Calculated properties

r2SCAN predicts that Eu2ZnGe2OS6 (space group P-421m) has a magnetic moment of 1.17 μB/atom. r2SCANh predicts that body-centered cubic tantalum metal has a magnetic moment of 0.00 μB/atom. PBE+U predicts that GdFeO3 (space group Pnma) (remark: in its own antiferromagnetic order) has a magnetic moment of 0.00 μB/atom. As measured, it has a saturation moment per atom of 0.0098 μB (orthoferrite, in a saturating field, weak ferromagnetic moment of canted antiferromagnet). PBE0 predicts that terbium iron garnet (Tb₃Fe₅O₁₂) (remark: 4f moments left out) has a magnetic moment of 0.25 μB/atom. Experimentally, it has a saturation moment per atom of 0.91 μB (garnet, 0 K). revTPSS predicts that AuCu3-type TmPt₃ (remark: 4f moments left out) has a magnetic moment of 0.00 μB/atom. r2SCAN predicts that Na₂MnGe₂Se₆ (space group I4/mcm, #140) (remark: in its own antiferromagnetic order) has a magnetic moment of 0.00 μB/atom. vdW-DF2 gives europium trifluoride (EuF₃) (space group Pnma, #62) a magnetic moment of 1.50 μB/atom. PBE0 gives CuCrO2 (space group R-3m) (remark: in its own antiferromagnetic order) a magnetic moment of 0.00 μB/atom.